Computed values

At the r2SCAN level, SrCa(O2)2 (C2) shows a largest electro-optic tensor element rij of 0.81 pm/V, a largest product of the cubed refractive index and the Pockels coefficient of 5.02 pm/V and a maximum electro-optic figure of merit n³r/ε (ε along the field) of 0.61 pm/V.